DFT results

When (0001)-oriented wurtzite Zn₀.₆₇Mg₀.₃₃O between short-circuited aluminum-terminated IrAl(001) electrodes (8 cation planes thick, ordered alloy with zigzag chains of the rarer cation, CsCl-type IrAl strained to fit the film, single domain, at the interface that the polarization points toward) is calculated with r2SCAN+rVV10 (remark: not checked against measurements; the electrode is strained by up to 6.2%; an interface reacted; the film reconstructed here), the N_contacts/A for Mg(film)–Al(electrode) is 3.7 per nm², the min. contact length (film Mg to electrode Al) is 2.93 Å and the average Mg(film)–Al(electrode) contact distance is 3.02 Å.
When (0001)-oriented wurtzite Zn₀.₆₇Mg₀.₃₃O between short-circuited aluminum-terminated NiAl(001) electrodes (8 cation planes thick, ordered alloy with zigzag chains of the rarer cation, CsCl-type NiAl strained to fit the film, single domain, at the interface that the polarization points toward) is calculated with r2SCAN+rVV10 (remark: not checked against measurements; an interface reacted; the film reconstructed here), the N_contacts/A for Mg(film)–Al(electrode) is 3.7 per nm², the min. contact length (film Mg to electrode Al) is 2.99 Å and the average Mg(film)–Al(electrode) contact distance is 3.04 Å.